Calculated properties

## trigonal MoHf2SiC4 (P3m1)
PET-OMAD-S (machine-learned potential) results
remark: without LO-TO splitting
highest phonon wavenumber at q = 0 (without LO–TO splitting): 736 cm^-1

## orthorhombic SiSe (silicon monoselenide) (Cmc21)
HSE06+D3(BJ) results
mean atomic volume: 23 A^3/atom

## cubic Ga4P3Sb (P-43m)
r2SCAN results
lattice parameter along the a axis: 5.622 Å
density: 4.612 g cm⁻³
mean nearest-neighbour distance: 2.417 Å

## trigonal HgSnS2 (P3m1), uniaxially strained by +1% along [11-20]
HSE06 results
lattice parameter along the a axis: 3.658 Å
density: 5.191 g cm⁻³
mean nearest-neighbour distance: 2.831 Å
shortest Sn nearest-neighbour distance: 2.556 Å
longest Sn–X distance (X = first-shell neighbor): 2.572 Å
mean transverse strain ε_trans: -0.236 %